Simulation summary

[HSE06 on r²SCAN geometries] underdense amorphous InGaZnO₄ of density 4.75 g/cm³, O atom (bonded to 1 Ga and 2 Zn at 1.84 to 2.00 Å), melt-quench model no. 1, without defects (remark: such values missed their lab check; a learned potential made the glass): quadrupole coupling C_Q of ¹⁷O = 5.63 MHz